Formula, Space group, System, Functional, Calculated electronic band gap [eV]
HfZr3O8, I-42m, biaxially strained by +0.75% in the (100) plane, DD-RSH-CAM, 6.75